Simulation summary

Sn₂TiSe₆ (P3̄1m); rVV10 (remark: without LO-TO splitting); highest phonon wavenumber at q = 0 (without LO–TO splitting) 233 cm^-1
HfCo₂Si₂ (I4/mmm); TM; electronic density of states near the Fermi level (within about 0.2 eV) 0.447 states/eV per atom
Al₂GaAs₂Sb (I4̄m2); PBEsol+D3; calculated direct band gap 0.887 eV
La3AuS6 (P-1); r²SCAN+SOC; volume per atom 26.0 Å³/atom
HgMg3SeTe3 (P3m1); PBEsol; lowest zone-centre optic mode frequency (negative when imaginary) 21.24 cm^-1
PdHf₅ (P4/mmm); r2SCAN; elastic stiffness constant C33 142.4 GPa; elastic stiffness constant C44 72.38 GPa; νH 0.313; aggregate compressional wave velocity VP 3.745 km/s; transverse sound velocity vt of the polycrystalline aggregate 1.955 km/s; Debye temperature from elastic wave velocities 236.4 K
PbSnPd₆ (Fm3̄m); PBEsol; volume per atom 16.1 Å³/atom
PbSnMg₂S₂Se₂ (Cm), ε_[001] = +1%, uniaxial; HSE06; calculated band gap 1.55 eV
ZnLaPO (R3̄m), -4.5% [112̄0] uniaxial strain, lateral dimensions fixed; HSE03; calculated band gap 1.62 eV; vs experiment: unstrained ZnLaPO (phase not stated): optical gap 1.7 eV (direct allowed; weak absorption tail below 3 eV, assigned with bulk data and calculations, optical absorption)
RuHfC (P6̄2m); PBEsol; lowest zone-centre optic mode frequency (negative when imaginary) 128.6 cm^-1
Cd2Be2S3Se (R3m); PBEsol; static k value 9.3
Al₅CuCo₂ (Pm); r2SCAN; calculated band gap 0.00 eV